[HSE06 ΔSCF on r2SCAN+rVV10 geometries] Si(100)-(2×1), with one OH and one H on each dimer, and every OH on the same side of the row, C atom (in C2H4O2; bonded to 3 H and C) of reacted acetic acid (inserted into a surface Si-Si bond), coverage 0.85 per nm² (remark: other products may be lower): C 1s core ionization energy (relative to the vacuum level of the surface with no adsorbate, calibrated using one experimental peak) = 289.61 eV
[DD-PBE0 on HSE06 geometries] 4H-SiC [P6₃mc], Fe at an interstitial site, 4H polytype, charge -1, spin 1/2, about C1 symmetry, nucleus: Si with 4 C at 1.88 to 2.00 Å and 1 Fe at 2.22 Å, 2.22 Å from the atom with the most spin (remark: the isotropic part lacks core polarization): ²⁹Si Fermi contact term = 6.47 MHz, axial component b of the ²⁹Si hyperfine tensor (A∥ = a + 2b) = -3.98 MHz
[rev-vdW-DF2] CH₃CNCH₂ on the Co/Si-terminated (110) surface of CoSi₂ (remark: this method missed its lab check): formation energy taking CH₄(g), NH₃(g) and H₂(g) as reference states = 2.60 eV
[HSE06-D3(BJ)//r2SCAN+rVV10 with a ωB97M-V cluster correction] α-cristobalite SiO₂(101) surface with a coverage of 4.9 F/nm², etch step (*O)3SiF + HF(g) + HF(g) → (*O)2SiF2 + *OH + HF(g) (HF breaking the Si-O back bond, with a second HF as the proton's relay), lateral cell size: 1.63 nm² (remark: r2SCAN+rVV10 missed its lab check on barriers): ΔE‡ relative to the adsorbed reactants = 1.07 eV, TS energy relative to isolated reactants = 0.49 eV, reverse barrier from the adsorbed products = 0.66 eV
[LAK ΔSCF on r2SCAN geometries] amorphous 2:2:1 indium-gallium-zinc oxide, random atom, undefected (remark: not checked against measurements; a learned potential made the glass): ΔEB(Zn 2p) relative to the Zn average in the defect-free film (mean of 16 sites) = 0.02 eV, lowest of 16 site-resolved zinc 2p binding-energy shifts, with the zinc mean in the defect-free film taken as zero = -0.44 eV, Zn 2p chemical shift with respect to the average Zn 2p binding energy in the defect-free film, highest of 16 sites = 0.43 eV, site-to-site variation (1σ) in the Zn 2p core-level shift across 16 sites = 0.23 eV, mean Zn 2p binding energy of the 10 sites bound to 4 O minus that of all Zn atoms in the defect-free film = 0.01 eV, mean Zn 2p binding energy of the 6 sites bound to 5 O minus that of all Zn atoms in the defect-free film = 0.03 eV
[HSE06 (partly with r2SCAN force constants) + T-matrix and Boltzmann transport] cubic GaAs, B at an interstitial site, defect charge +1, conc. 1E20 cm-3, temp. 300 K, relaxation-time approx., w/o free-carrier scattering (remark: the same calculation in r2SCAN missed its lab check on dopants that give free carriers; the defect's scattering is probably a little low; from a small supercell, whose images affect the defect strongly): phonon frequency at 50% cumulative lattice thermal conductivity = 1.3 THz, phonon mean free path Λ corresponding to a normalized cumulative thermal conductivity of 50% = 330 nm
[r2SCAN-D4//ωB97X-D3(BJ)] cleavage of the Mo(PF₃)₄–PF₃ bond in gas-phase Mo(PF₃)₅ (remark: not checked against measurements): ΔE_diss(0 K) = 1.71 eV
[r2SCAN-D4/SMD//B3LYP-D4] aqueous oxidation of the Si-Si bond of Si(SiH3)(CH3)(OH)-SiH3 (a cluster model of silicon with carbon) by HO2⁻, reactants plus 3 explicit H2O, etchant conc. 1 M, multistep oxidative route (remark: this method missed its lab check): activation free energy at 25 °C (largest rise from the reactants or any earlier minimum) = 44.0 kJ/mol, log10(k_Eyring/s⁻¹) per bond at 25 °C with 1 mol/L etchant = 5.1
[r2SCAN-D4/SMD//B3LYP-D4] aqueous reaction CH3C(O)OOH + H16OSi10 (SMILES O[SiH]1[SiH]2[SiH2][SiH]3[SiH2][SiH]([SiH2]2)[SiH2][SiH]1[SiH2]3) → CH3COOH + H16O2Si10 (SMILES O[SiH]1O[SiH]2[SiH2][SiH]3[SiH2][SiH]([SiH2]2)[SiH2][SiH]1[SiH2]3), 1 M undissociated species in pure water, implicit solvent only (remark: checked against only a few measurements): Gibbs free energy of reaction at 25 °C = -481.6 kJ/mol
[r²SCAN] α-Si₃N₄ [P31c], Cr at an interstitial site: minimum Cr–N interatomic distance in charge state +3 = 2.06 angstrom, minimum Cr–N interatomic distance in charge state +2 = 2.14 angstrom, minimum Cr–N interatomic distance in charge state +1 = 2.26 angstrom, minimum Cr–N interatomic distance in charge state -1 = 2.33 angstrom, minimum Cr–N interatomic distance in charge state -3 = 2.23 angstrom
[HSE] an N dangling bond (backed by three Ga) near the interface of Si3N4 on the polar faces of GaN, 0.9 Å into the GaN from interface 2, the N face, (000-1), of GaN against Si3N4, total charge 0, reaction: N• + H2 → N-H + H (remark: one path at one site in one model; the released atom ends up bonded, not free; an end point may not be fully relaxed; not checked against measurements): energy of the initial state with respect to the neutral dangling bond plus free H₂ = 0.18 eV, E(separated products) − E(separated reactants) = -0.37 eV
[rev-vdW-DF2] N(CH₃)₂ on the Al/Co-terminated (110) surface of CoAl: nearest-neighbour N_ads–Al_surf distance = 1.97 angstrom, nearest-neighbour N_ads–Co_surf distance = 2.05 angstrom, nearest-neighbour H_ads–Co_surf distance = 1.80 angstrom, longest intra-adsorbate C-H bond length = 1.14 angstrom, C-N bond length of the adsorbed species = 1.47 angstrom
[optB88-vdW//rev-vdW-DF2] adsorbed Zn(C₂H₅)₂Cl on Ru(0001) (remark: the same calculation in rev-vdW-DF2 missed its lab check): formation energy relative to Zn(s), CH₄(g), HCl(g) and H₂(g) = 0.78 eV
[transition-state theory on optB88-vdW//r2SCAN+rVV10] bare Cu(111), reaction [C6H5S]* + Hf(NMe2)4 → NMe2* + [C6H5S]Hf(NMe2)3 (Hf(NMe2)4 = tetrakis(dimethylamido)hafnium) at a full inhibitor layer of benzenethiol (bound by PhSH → C6H5S* + ½ H2; 5.4 per nm²), 1.48 nm² cell, gas at 10 Pa (remark: not checked against measurements; a lower path may exist; an inhibitor lifts off the surface, over an unknown barrier; from a constrained structure, not a true saddle; with estimated vibrations): Arrhenius activation energy referenced to the adsorbed state at 250 °C = 10.92 eV, log10 k_fwd (k_fwd in s⁻¹, adsorbed reactant) at 250 °C = -95.3, log10 of the reaction probability per impingement at T = 250 °C = -106.9
[GGA-PBEsol] Sn at the coincidence interface of Al(111) with Al2-terminated α-Al2O3(0001), interfacial solute density of one atom per 0.83 nm², 3:1 surface cells in coincidence at 30°, Al₂O₃ side strained by 2.8% and 2.8% (remark: the same calculation in r2SCAN missed its lab check; an idealized interface, with no sites tried inside the Al2O3; the interface's composition is only metastable; the fracture surfaces are metastable; the conductor would break within itself first): Rice-Wang change in work of separation per solute atom, solute on the Al₂O₃ fracture surface (negative if embrittling) = -1.13 eV
[unimolecular rate theory on PBE0-D3(BJ)] gaseous CH3I, 10 Pa in 100 Pa N₂ (remark: the same calculation in ωB97M-V missed its lab check on main-group rates): lg(k_upper / s⁻¹) at 100 °C, one-step unimolecular decomposition, sum over channels = -20.0, lg(k_upper / s⁻¹) at 200 °C, one-step unimolecular decomposition, sum over channels = -13.4, lg(k_upper / s⁻¹) at 300 °C, one-step unimolecular decomposition, sum over channels = -9.1, lg(k_upper / s⁻¹) at 400 °C, one-step unimolecular decomposition, sum over channels = -6.1, temperature at which the upper bound on the total single-step unimolecular decomposition rate constant reaches 0.01 s⁻¹ = 620 °C